DFT-PBE predicts that TlO4Cl (space group F-43m) (+1.5% biaxial strain in the (110) plane) has a calculated smallest direct gap of 4.525 eV.

DFT-r2SCAN gives SnSi3 (space group P-4m2) (+1.5% biaxial strain in the (001) plane) a calculated smallest direct gap of 0.665 eV.

DFT (LDA) gives AlScO3 (space group R3c) (-1.6% biaxial strain in the (0001) plane) a calculated smallest direct gap of 4.942 eV.

DFT-PBEsol predicts that Cd2Zn2S3Se (space group R3m) has a calculated smallest direct gap of 0.445 eV.

DFT-PBEsol gives CaHfO2 (space group R3m) a calculated smallest direct gap of 0.669 eV.

HSE06@PBE predicts that BAl3As4 (space group P-4m2) has a calculated smallest direct gap of 1.603 eV.

HSE06@PBE gives MgSiO3 (space group R32) (-1.2% uniaxial strain along [1-100]) a calculated smallest direct gap of 7.007 eV. Measurements on unstrained MgSiO3 (enstatite, Pbca) find a band gap of 8.8 eV (300 K, normal-incidence specular reflectance).

HSEsol predicts that hexagonal GeO2 has a calculated smallest direct gap of 5.098 eV. In the lab, it shows a band gap of 6.6 eV (hexagonal, quartz type).